Compound  Space group  Case  Functional  Remark  Electron affinity [eV]  experiment
In3AlGa2P3As3  P31m  (10-10) surface, 12.3 Å film  DFT-PBEsol  -  4.01  -
ordered In0.5Ga0.5Se  -  Pb_In center in a sheet, 1 of 8 replaced  r2SCAN+rVV10  doubtful  4.36  -
(0 1 0)-oriented AlGaLi2O4 surface  C2/m  thickness t = 7.1 Å  DFT-PBEsol  -  3.13  -
(1 0 0)-oriented CCsNS surface  Pnma  thickness t = 11.9 Å  PBE0@PBE  -  0.74  -
(0 0 1)-oriented ordered Hf0.5Zr0.5O2 surface  P2_1/c  thickness t = 5.4 Å  vdW-DF2  -  3.52  -
(1 0 0)-oriented N2SnSr surface  P4/nmm  thickness t = 8.0 Å  DFT-PBEsol  -  3.60  -
(0 0 1)-oriented rutile tin(IV) oxide surface  -  thickness t = 4.9 Å  DFT-PBE  -  5.81  SnO2 (P42/mnm): electron affinity = 4.8 eV
(1 0 0)-oriented Mg2O3Zn surface  C2/m  thickness t = 12.8 Å  PBE+D3(BJ)  -  2.91  -
(11-20)-oriented ordered Cd0.4Zn0.6S surface  R3m  thickness t = 7.8 Å  PBEsol+D3(BJ)  -  3.81  -
WMoSe4  Pmmn  sheet, 2 layers  PBE+D3(BJ)  -  3.84  -
(0 1 0)-oriented monoclinic ClKO3 surface  P2_1/m  thickness t = 11.2 Å  PBEsol+D3(BJ)  -  2.13  -
(1 0 0)-oriented Al2BaTe4 surface  I422  thickness t = 12.7 Å  DFT-HSE06  -  3.34  -
gallium germanium telluride  R-3m  free-standing 2D crystal, thickness of 2 layers  DFT (LDA)  -  4.51  -
Al4GaInSe3Te3  -  free-standing 2D crystal  DFT-PBEsol  -  3.72  -
(11-20)-oriented AlAsGaN surface  P3m1  thickness t = 3.6 Å  DFT-PBE  -  3.07  -
CdHfCl6  R3  sheet, 3 layers  DFT-HSE06  doubtful: the reference from which the result counts may be unsound  3.88  -
GST-124  R3m  free-standing 2D crystal, thickness of 2 layers  r2SCAN+rVV10  doubtful  5.11  -
(0 0 1)-oriented wolframite indium orthotantalate surface  -  thickness t = 10.3 Å  BLYP  -  3.72  -
(0 1 0)-oriented monoclinic lanthanum orthoborate surface  -  thickness t = 5.1 Å  DFT-r2SCAN  -  2.69  -
(0 1 0)-oriented AlInN6Sc4 surface  Pmmn  thickness t = 14.2 Å  DFT-PBE  -  2.78  -
3R-moly disulfide  R3m  free-standing 2D crystal, 1 ML  revPBE  -  4.04  MoS2 (P63/mmc): electron affinity = 4 eV
(1 0 0)-oriented ordered Hf0.5Ti0.5O2 surface  C2  thickness t = 7.3 Å  HSEsol  -  4.15  -
ordered InSe0.5S0.5  R3m  free-standing 2D crystal, thickness of 4 layers  BLYP+D3  doubtful  5.11  -
HgZnF4  -  (100) film, about 10 Å thick ({110} on the underlying tetragonal axes), with Cl for the outermost F  DFT (LDA)  -  6.62  -